LAK on r2SCAN geometries gives a Ga atom (bonded to 4 O; 3.40 Å from the defect) at interstitial H (charge -1; as H on metal; nearest metals Ga at 1.6 Å, In at 2.3 Å, Zn at 2.7 Å, Ga at 3.0 Å and Ga at 3.0 Å) in amorphous InGaZnO4 of low density (4.75 g/cm³) (remark: such values missed their lab check; a learned potential made the glass; usually not the lowest form at this charge; includes a lasting rearrangement of the glass) a quadrupole interaction constant C_Q of the ⁷¹Ga nucleus of 25.5 MHz.
HSE06 on r2SCAN geometries predicts that a Ga atom (bonded to 4 O; 3.26 Å from the defect) at an O vacancy (charge 0; the missing O was bonded to 2 In and 1 Ga; nearest metals Ga at 1.6 Å, In at 1.8 Å, In at 1.9 Å, In at 3.1 Å and Ga at 3.3 Å) in amorphous phase of In-Ga-Zn-O with 4:2:3 cation stoichiometry (remark: such values missed their lab check; a learned potential made the glass) has a quadrupole interaction constant C_Q of the ⁷¹Ga nucleus of -16.1 MHz.